{"compound": "Rb2Cd2F4BrCl", "space_group": "I4mm", "system": "at 0.5 GPa", "method": "WC", "volume [Å³ per atom]": 22.9}
{"compound": "PbZn₂CdSe₂Te₂", "space_group": "Cm, #8", "method": "PET-OMat-S (machine-learned potential)", "remark": "doubtful: this method may have relaxed the cell to another structure than the given one", "volume [Å³ per atom]": 30.5}